Computed values

Compound; Space group; Case; Method; Remark; Relative energy of the site with local cubic stacking 1.2 Å from the fault midplane on the cation-face side [eV]; Site energy at 2.0 Å from the fault center toward the anion face (hexagonal stacking) [eV]
GaAs; F-43m, #216; Bi_As at the ESF on the (111) plane, defect charge 0, its bulk site taken as zero; PBEsol on rescaled r2SCAN geometries (VASP); not checked against measurements; -0.005; -0.025